{"formula": "amorphous In-Ga-Zn oxide (In:Ga:Zn = 1:3:2)", "case": "O atom (bonded to 1 In and 2 Ga; 2.94 Å from the defect) at interstitial H (charge -1; as H on metal; nearest metals In at 1.8 Å, In at 2.3 Å, Ga at 2.4 Å, Ga at 2.7 Å and Ga at 3.1 Å)", "xc": "LAK on r2SCAN geometries", "remark": "such values missed their lab check; a learned potential made the glass; usually not the lowest form at this charge; includes a lasting rearrangement of the glass", "¹⁷O quadrupolar coupling constant C_Q [MHz]": 5.09}
{"formula": "c-BN", "case": "nearest-neighbor Be_B–Be_B pair, ground-state structure at each charge state q", "xc": "HSE", "remark": "the spin is unsure; not checked against measurements", "lowest eigenvalue of the elastic dipole tensor in charge state 0 (positive for lattice expansion) [eV]": 3.7, "middle principal value of the elastic dipole tensor Pij at q = 0 (positive = expands the crystal) [eV]": 18.2, "P1 in the 0 charge state (elastic dipole principal values ordered P1 ≥ P2 ≥ P3, positive for dilatation of the crystal) [eV]": 18.8}
{"formula": "non-crystalline In-Zn oxide of metal composition In:Zn = 5:1", "case": "In atom (bonded to 5 O at 2.08 to 2.16 Å), melt-quench model no. 3, without defects", "xc": "HSE06 on r2SCAN geometries", "remark": "such values missed their lab check, which had only other elements; a learned potential made the glass", "¹¹⁵In nuclear quadrupole coupling constant (C_Q) [MHz]": -255}
{"formula": "CuAu-I ordered InGaAs2", "case": "vanadium-for-gallium substitution, alloy with ordered site occupancies, energetically preferred defect structure taken separately for each charge", "xc": "HSE", "remark": "not checked against measurements", "defect relaxation volume for q = 0 [Å3]": 1.3, "slope of the defect formation energy versus biaxial strain in the (001) plane (tensile positive) for charge state 0 [meV/%]": -20, "formation-energy slope versus tensile strain under uniaxial stress along [100] of the tetragonal cell, q = 0 [meV/%]": -10}
{"formula": "cubic diamond (C)", "case": "point defect S_C, overall spin moment 1 μB when the defect charge is +1, 0 μB when it is 0", "xc": "HISS", "remark": "such values missed their lab check", "Franck–Condon relaxation energy in charge state +1 after a vertical transition from charge state 0 [eV]": 0.61, "mean number of phonons emitted (Huang–Rhys factor) on relaxing in charge state +1 from the charge 0 geometry": 11, "effective harmonic phonon energy of the q = +1 potential energy curve in the +1/0 configuration coordinate diagram [meV]": 57, "Franck–Condon relaxation energy in charge state 0 after a vertical transition from charge state +1 [eV]": 0.65, "mean number of phonons emitted (Huang–Rhys factor) on relaxing in charge state 0 from the charge +1 geometry": 9.4, "effective harmonic phonon energy of the q = 0 potential energy curve in the +1/0 configuration coordinate diagram [meV]": 69}
{"formula": "CH3OH(ads) → CH3O(ads) + H(ads) on Mo(321) at a Br precoverage of 6.3 nm⁻²", "case": "slab cell with a surface area of 1.11 nm²", "xc": "rev-vdW-DF2", "TS O···H distance (bond cleavage) [Å]": 1.31, "absolute value of the transition-state imaginary frequency, frozen slab [1/cm]": 1397, "Bader charge on the adsorbate in the transition state (net) [e]": -0.41, "zero-point energy correction to the forward activation energy [eV]": -0.19}
{"formula": "(001)-oriented Si with an otherwise Cl-saturated 2×1 surface reconstruction", "case": "reaction I* + H* → HI(g) (recombinative desorption) at the two atoms of one dimer (Ge-I and Ge-H), A_cell = 2.36 nm²", "xc": "r2SCAN+rVV10", "remark": "its k-points omit Γ, so the gap may be too wide", "highest occupied level of the slab relative to the vacuum level before the reaction [eV]": -6.31, "energy of the slab's lowest unoccupied state relative to the vacuum level before reaction [eV]": -4.46, "energy of the slab's highest occupied state with respect to vacuum after reaction and desorption of any gaseous byproduct [eV]": -6.19}
{"formula": "N vacancy plus H close to the interface between Si3N4 and a polar face of GaN", "case": "depth 5.1 Å in a-Si3N4 from interface 1 with the Ga face (0001) of GaN", "xc": "r²SCAN", "remark": "one site in one model; includes a wider rearrangement of the stack; its rebonding leaves an atom further out short of a bond; the passivant doesn't stay bonded at the defect; its depth differs with its charge; not checked against measurements", "H binding energy, EF at the top of the GaN valence band, reference interstitial H 1.8 Å into amorphous Si3N4, positive when bound [eV]": -1.17}
{"formula": "bare cubic zinc-blende ZnS(110)", "case": "etch step HF(g) → F (on 1 Zn) + H (on 1 S), with the surface's Zn-S parted (HF splitting its H-F bond, starting over Zn and S), 1.22 nm² slab cell", "xc": "rev-vdW-DF2//r2SCAN+rVV10", "remark": "not checked against measurements", "adsorption energy of the reactant in the initial state, negative when bound [eV]": -0.52, "energy of the lowest-lying product found for the same dissociation relative to the separated reactants (connectivity may differ from that written) [eV]": 0.17}
{"formula": "gaseous SeH(tBu)", "case": "name: (tert-butyl)hydridoselenium", "xc": "binary-encounter-Bethe (BEB) theory on G0W0 levels//ωB97X-D3(BJ)", "remark": "not checked against measurements", "total electron impact ionisation cross-section at 10 eV [Å²]": 0.362, "total electron impact ionisation cross-section at 12 eV [Å²]": 1.05, "total electron impact ionisation cross-section at 15 eV [Å²]": 2.92, "total electron impact ionisation cross-section at 20 eV [Å²]": 6.81, "total electron impact ionisation cross-section at 30 eV [Å²]": 12.2, "total electron impact ionisation cross-section at 50 eV [Å²]": 16.1}
{"formula": "(Mg, Nb) co-doped monoclinic ZrO2 (P21/c) with 6.25% Mg and 12.5% Nb on the cation sites", "case": "zero stress, one Zr26Nb4Mg2O64 special quasirandom structure (SQS)", "xc": "LDA", "remark": "not checked against measurements", "E − E_Pca2_1 [meV per formula unit]": -50.8}
{"formula": "SnO2 (P42/mnm) with a substitutional iodine concentration of 1.7×10²¹ cm⁻³ (3.12% of the oxygen positions)", "case": "periodic array of neutral dopants, undoped r2SCAN lattice, site symmetry m, no SOC", "xc": "r²SCAN", "remark": "not checked against measurements", "theoretical undoped host band gap [eV]": 1.787}
{"formula": "amorphous In-Ga-Zn-O (In:Ga:Zn = 5:1:6)", "case": "O atom (bonded to 1 In and 3 Zn; 2.86 Å from the defect) at an O vacancy with one H 2.4 Å away (charge -1; as H on metal; the missing O was bonded to 1 In and 2 Zn; the metals nearest to the vacant site are Zn at 1.5 Å, Zn at 1.6 Å, In at 2.4 Å, Zn at 2.8 Å and Zn at 2.9 Å)", "xc": "LAK on r2SCAN geometries", "remark": "such values missed their lab check; a learned potential made the glass; it may ionize in a larger cell; metals trap two of the electrons, and in HSE06 such forms are almost never as stable as charge +1", "¹⁷O quadrupolar coupling constant C_Q [MHz]": 0.76}
{"formula": "gaseous C2F5CH2OH", "case": "name: 2,2,3,3,3-pentafluoro-1-propanol", "xc": "G0W0@ωB97X-D3(BJ)//ωB97X-D3(BJ)", "electron binding energy of occupied level 7, numbered downward from the highest with degenerate levels taken together [eV]": 16.8, "electron binding energy of occupied level 8, numbered downward from the highest with degenerate levels taken together [eV]": 17.3, "electron binding energy of occupied level 9, numbered downward from the highest with degenerate levels taken together [eV]": 17.9, "electron binding energy of occupied level 10, numbered downward from the highest with degenerate levels taken together [eV]": 19.5, "electron binding energy of occupied level 11, numbered downward from the highest with degenerate levels taken together [eV]": 19.7}
{"formula": "monoclinic HfO2", "sg": "P21/c", "case": "vacancy of Hf next to a vacancy of O, on the O site with 3 Hf neighbours at a mean 2.08 Å, net spin 1 μB at charge -1 and 0 μB at charge -2", "xc": "HISS", "remark": "one charge is never the lowest (negative U)", "configuration-coordinate difference ΔQ between the q = -1 and q = -2 equilibrium geometries [amu^½ Å]": 3.46, "maximum atomic displacement between charge states -1 and -2 [Å]": 0.33}
{"formula": "monoclinic ZrO2", "sg": "P21/c", "case": "Co on Zr's site, charge +2, spin 5/2, about C1 symmetry, nucleus: Co with 6 O at 1.73 to 2.18 Å, part of the defect and with the most spin", "xc": "DD-PBE0 on HSE06 geometries", "remark": "a lower, rearranged state exists; the ground state is unsure", "net unpaired spin inside the atomic Voronoi polyhedron [electrons]": 2.481}
{"formula": "(2×1)-reconstructed Si(100) surface with each dimer atom capped by a single H", "case": "band of the Mo-Cl stretch of Cl bonded to Mo (mixed with the motion of the slab's own bonds; one mode per cell) at the reacting site after the step Si-H* + MoCl5 → Si-MoCl4* + HCl, 1.2 nm² per periodic cell", "xc": "r2SCAN+rVV10", "remark": "the product may have lower forms; less sure, as it couples to atoms that were held", "weight of the assigned motion in the band [%]": 50}
{"formula": "product complex of the gas-phase protolysis TaCp(CO)4 + N2H4 → Ta(NH2NH)(CO)4 + CpH", "case": "total electron spin 0", "xc": "ωB97X-D3(BJ)", "d(H–C) for the bond formed by the reaction [Å]": 1.10, "hydrogen-carbon bond order from Mayer analysis for the bond that the reaction forms": 0.91}
{"formula": "zinc-blende AlAs", "sg": "F-43m", "case": "nearest-neighbor Ga_Al–V_Al pair, at the energy minimum of the migration path", "xc": "r²SCAN", "remark": "a rival form or path lies close; not checked against measurements", "Ω_rel for q = -3 with EF at the valence-band maximum [Å3]": -8.5, "relaxation volume at charge -3, Fermi level at the bottom of the conduction band [Å3]": 1.0}
{"formula": "Cu(P(CH3)3)Cp adsorbed on Al/Cu-terminated θ-CuAl2(101)", "xc": "detailed balance with unit sticking on rev-vdW-DF2", "remark": "this method missed its lab check on binding energies; a bond is so stretched that an adsorbate may be little more than its pieces; some starts fell apart, so it may be short-lived", "log10 of the desorption rate constant in s⁻¹ at 200 °C": 0.1, "log10 of the desorption rate constant in s⁻¹ at 300 °C": 3.1, "log10 of the desorption rate constant in s⁻¹ at 400 °C": 5.2}
{"formula": "unsupported 6-cation-layer ZrO2 (001) slab cleaved from the monoclinic P21/c phase", "case": "1 Si (on Zr) per 54 Å² 2×1 cell, clean faces, dopants in the first cation layer", "xc": "one-shot HSE06 on r2SCAN+rVV10 orbitals and geometries", "remark": "the same calculation in r2SCAN+rVV10 missed its lab check; the doped film is only metastable with the dopants in the middle", "energy of segregation from the middle of the slab (negative if exothermic) [eV per Si]": -2.196}
{"formula": "single Br atom on free-standing graphene, divacancy with 4 rim C → N substitutions", "case": "activated complex for permeation", "xc": "r2SCAN+rVV10", "distance along the surface normal from the sheet mid-plane [Å]": 0.47, "Bader charge on Br [e]": 0.67, "atomic magnetic moment of Br, integrated over the PAW sphere [μ_B]": 0.27, "distance d(Br–N) from the guest Br to the sheet's closest N [Å]": 1.96, "largest sheet-atom displacement [Å]": 0.90, "E_def(sheet) [eV]": 1.51}
{"formula": "a free-standing (001) film of 6 cation layers cut from monoclinic (P21/c) ZrO2", "case": "2×1 cell, bare, doped with 1 Sn for Zr per 54 Å² cell, dopants in the second cation layer", "xc": "r2SCAN on r2SCAN+rVV10 geometries", "remark": "not checked against measurements", "solution energy (taking up rutile SnO2 and giving off monoclinic ZrO2) [eV per Sn]": 0.314, "doping-induced change in the vacuum level difference (dopant-side surface minus opposite surface) [eV]": 0.13}
{"formula": "Zn2SnO4 (P4122) doped to 1.5×10²¹ cm⁻³ with Ge on the Zn sublattice (6.25% of sites)", "case": "supercell with periodic neutral dopants, first shell 4 O, lattice vectors of the undoped host (r2SCAN), local symmetry 2", "xc": "r²SCAN", "remark": "not checked against measurements; another form is close in energy, and other methods may prefer it", "mean nearest-neighbour distance of germanium [Å]": 2.100, "shortest nearest-neighbour bond length at the germanium atom [Å]": 2.016, "longest bond distance from Ge to its first coordination shell [Å]": 2.184, "Ge off-center displacement [Å]": 0.03, "average distance from the original host atom to its nearest neighbors before substitution [Å]": 1.994, "mean lattice strain Δa/a on cell relaxation [%]": 0.436}
{"formula": "amorphous In-Ga-Zn-O (In:Ga:Zn = 3:1:2)", "case": "Ga atom (bonded to 4 O; 3.84 Å from the defect) at an O vacancy (charge +2; the missing O was bonded to 4 In; nearest metals In at 2.3 Å, In at 2.4 Å, In at 2.5 Å, In at 2.6 Å and Ga at 3.5 Å)", "xc": "LAK on r2SCAN geometries", "remark": "such values missed their lab check; a learned potential made the glass", "⁷¹Ga quadrupolar coupling constant C_Q [MHz]": 16.6}
{"formula": "a C dangling bond (backed by three Si) near the interface of SiO2 on the polar faces of 4H-SiC (model 3)", "case": "0.8 Å into the 4H-SiC from interface 2, the C face, (000-1), of 4H-SiC against SiO2, total charge 0, reaction: C• + H2 → C-H + H", "xc": "LC-ωPBE", "remark": "one path at one site in one model; the same calculation in HSE06 missed its lab check", "activation energy of the forward reaction [eV]": 0.27, "backward barrier [eV]": 0.44, "energy difference between final and initial states, E_f − Ei [eV]": -0.17}
{"formula": "Ti2AlC", "sg": "P6_3/mmc", "case": "cleavage fracture on (0001) planes, MAX phase, cleaved between atomic planes 2.28 Å apart, Ti-terminated on one side and Al-terminated on the other", "xc": "r²SCAN", "remark": "not checked against measurements; r2SCAN probably overstates the clean faces' magnetism", "Griffith work of fracture after relaxation in a 1×1 in-plane cell (both fracture surfaces together) [J m⁻²]": 3.92, "unrelaxed cleavage energy (total for both faces) [J m⁻²]": 3.95, "maximum traction under rigid separation [GPa]": 26.7, "opening δ at σ_max [Å]": 0.8, "rigid separation energy per cut bond [eV]": 0.66}
{"formula": "SiO2/Si0.75Ge0.25(110) stack with the Si0.75Ge0.25 coherently strained to silicon", "case": "Si atom (bonded to 3 O at 1.58 to 1.62 Å and 1 Cl at 2.00 Å; bonded to the added Cl; 4.2 Å into the amorphous SiO2 from the interface) at a Si dangling bond (backed by three O) with added Cl (charge 0; 4.6 Å into the amorphous SiO2 from the interface) in a stack", "xc": "PBEsol ΔSCF on HSE06 geometries", "remark": "atoms' shifts narrowly missed their lab check; one small model of the interface; the frozen core made Si's shifts 12% too large in test molecules", "defect-induced shift in the Si 2p binding energy of the same atom [eV]": 0.49, "Si 2p core-level shift in the initial-state approximation, with respect to the same atom in the absence of the defect [eV]": 0.64, "final-state contribution to the Si 2p core-level shift relative to the same atom without the defect [eV]": -0.15}
{"formula": "low-cristobalite SiO2(101) carrying 2.4 TMS-capped sites (OSiMe3) and 2.4 OH per nm²", "case": "reaction O-H* + AlMe3 → O-AlMe2* + CH4 (first ligand exchange), A_cell = 1.63 nm²", "xc": "transition-state theory on r2SCAN+rVV10", "remark": "this method missed its lab check on barriers", "log10(kf/s⁻¹) at 400 °C starting from the adsorbed pre-reaction complex": 8.4}
{"formula": "HfO2/SiO2 on Si0.75Ge0.25(001) strained to Si", "case": "Si atom (bonded to 2 O at 1.61 to 1.89 Å, 1 S at 2.06 Å and 1 Si at 2.35 Å; bonded to the added S; at the Si0.75Ge0.25/SiO2 interface at the channel's upper face) at a Si dangling bond (backed by one Ge, one O and one Si) with added S (charge +1; at the Si0.75Ge0.25/SiO2 interface at the channel's upper face) in a stack", "xc": "HSE06 ΔSCF", "remark": "atoms' shifts narrowly missed their lab check; one small model of the interface; the alloy is an ordered stand-in; the defect has rebonded away from its first site; the frozen core made Si's shifts 12% too large in test molecules", "EB(Si 2p) − ⟨EB⟩(Si 2p inside defect-free Si0.75Ge0.25) [eV]": 2.92}
{"formula": "Rh(CH2CHCH2)3* + O* -> Rh(CH2CHCH2)2(CH2CHCH)* + OH* on Rh (100)", "xc": "harmonic transition-state theory on RPBE//rev-vdW-DF2", "remark": "a bond is so stretched that an adsorbate may be little more than its pieces; the barrier may be far too high, as the path may not begin at the reactant's lowest pose", "log10 of the forward rate constant in s⁻¹ at 200 °C, per site at unit coverages": 4.5, "log10 of the forward rate constant in s⁻¹ at 300 °C, per site at unit coverages": 5.9, "log10 of the forward rate constant in s⁻¹ at 400 °C, per site at unit coverages": 6.8, "base-10 logarithm of the per-site reverse rate constant in s⁻¹ at 300 °C and unit coverages": 1.8}
{"formula": "atomic Cl adsorbed on Si-terminated tetragonal WSi2(112) precovered with 8.0 Cl per nm²", "case": "1.24 nm² cell", "xc": "RPBE//rev-vdW-DF2", "remark": "the same calculation in rev-vdW-DF2 missed its lab check on clean surfaces; the surface itself rearranges; the layer rearranges into a lower form than its reference; the layer has a lower arrangement that the search missed; may include a further rebuilding of the surface", "ΔE_ads (negative for stable adsorption) [eV]": -2.26}